Simulation summary

Calculations on a C atom (in C2H5; bonded to 2 H and C, and to 3 Ni of the surface) of the adsorbed product of the step ZnEt2 → ZnEt* + Et* on pristine Ni(111) (coverage 1.20 per nm²) with RPBE ΔSCF on r2SCAN+rVV10 geometries (remark: its lab check passed, but had no case like this; the product may have lower forms) yield a C 1s core-level binding energy relative to EF (calibrated against one experimental peak) of 284.09 eV.